DFT-HSE06 gives Al on Hf's site next to W on Hf's site in monoclinic HfO2 (P21/c) (charge 0, spin 1/2, about C1 symmetry, nucleus: Hf with 7 O at 2.02 to 2.24 Å, 3.38 Å from the atom with the most spin) (remark: hardly checked against measurements for such a metal; the isotropic part lacks core polarization) a Hf-177 isotropic HFCC of 29.9 MHz and a ¹⁷⁷Hf dipolar HFC A_dip (A∥ = A_iso + 2A_dip) of 1.06 MHz.